At the SevenNet-l3i5 (machine-learned potential) level, a neutral Pt vacancy (site 1 of 2) in Y4RuPt3 (space group P4/mmm) (32-atom cell, from the pure elements) shows a defect formation energy of 1.85 eV. At the HSE level, a neutral O interstitial (O_{i}) in Fe2P2O7 (space group P21/c) (44-atom supercell, referenced to the pure elements) (remark: doubtful: it includes the strain energy of another functional's geometry) shows a defect formation energy of 1.39 eV. According to GGA-PBEsol, a neutral Cu-on-Zn antisite (Cu_{Zn}) (site 3 of 4) in Zn9CuRu2 (space group P4/mmm) (48-atom supercell, referenced to the pure elements) has a defect formation energy of 0.19 eV. At the SevenNet-l3i5 (machine-learned potential) level, a neutral vacant N site (Vac_{N}) (6-fold site) in Fe2Sr2LiN3 (space group C2/c) (32-atom supercell, referenced to the pure elements) shows a defect formation energy of 2.31 eV. According to PET-MAD-S 1.6 (machine-learned potential), a neutral vacant C site (Vac_{C}) (site 2 of 2) in TiNb5C6 (space group C2/m) (36-atom supercell, referenced to the pure elements) has a defect formation energy of 0.44 eV. According to HSE, a neutral vacant Sc site (Vac_{Sc}) in Zr5Sc3N8 (space group R-3m) (32-atom supercell, referenced to the pure elements) (remark: doubtful: it includes the strain energy of another functional's geometry) has a defect formation energy of 4.03 eV. According to BEEF-vdW, a neutral Mo-on-Ta antisite (Mo_{Ta}) in Mo7Ta (space group P4/mmm) (tantalum-rich, 32 atoms/cell) (remark: doubtful: it includes the strain energy of another functional's geometry) has a defect formation energy of 0.54 eV. At the BEEF-vdW level, a neutral Cd-on-Sn antisite (Cd_{Sn}) (site 2 of 2) in Sn2CdPbSe4 (space group P2/m) (32-atom supercell, referenced to the pure elements) (remark: doubtful: it includes the strain energy of another functional's geometry) shows a defect formation energy of -0.23 eV. At the MACE-MPA-0 (machine-learned potential) level, a neutral Pt vacancy (next to 6 Te) in PtSeTe (space group P-3m1) (36-atom cell, from the pure elements) (remark: doubtful: it includes the strain energy of another functional's geometry) shows a defect formation energy of 1.48 eV. At the GGA-PBEsol level, a neutral vacant Pt site (Vac_{Pt}) (site 3 of 3) in AlPt4La2Si3 (space group C222) (30-atom supercell, referenced to the pure elements) shows a defect formation energy of 3.28 eV. According to r²SCAN+rVV10, a neutral In vacancy (next to 1 In and 3 Se) in InGaSe2 (space group P-6m2) (48-atom cell, from the pure elements) (remark: doubtful) has a defect formation energy of 2.88 eV. At the HSE level, a neutral vacant Al site (Vac_{Al}) (next to 6 Al and 6 Cr) in AlCrTiC (space group P-6m2) (32-atom supercell, referenced to the pure elements) (remark: doubtful: it includes the strain energy of another functional's geometry) shows a defect formation energy of -2.93 eV.